DFT results

Within ωB97X-D3(BJ), gaseous FeCl2 (name: iron dichloride) is found to have a center–ligand internuclear distance R(Fe–Cl) of 2.137 angstrom and a Cl-Fe-Cl bond angle of 180 degrees.